Simulation summary

formula, symmetry, system, method, calculated energy band gap [eV]
Cr3Mo2C2, C2/m, -, HSE06, 0.0
Al5CuCo4, P4/mmm, "(110) surface plane, 8.0 Å film", PBEsol, 0.0
Pt3CoFe4, I4/mmm, "(100) surface plane, 7.5 Å film", HSE06, 0.0
Co2CaSi2, I4/mmm, "(100) surface plane, 11.5 Å film", HSEsol, 0.0
TiZrAs2Te2, Imm2, -, HSE06, 0.0
La4PdPt3P2As2O4, Fmm2, -, MS-B86bl, 0.0
MgNd2Ni2, P4/mbm, -, r²SCAN, 0.0
Pd6AgZn2, Fmmm, -, HSE06, 0.0
Hf5N4, I4/m, -, HSEsol, 0.0
Sr2HfPbO6, P21/c, -, HISS, 4.8
AgZnGaTe3, Cm, -, HSE12, 1.2
In5YCa4, P4/mmm, -, PBEsol, 0.0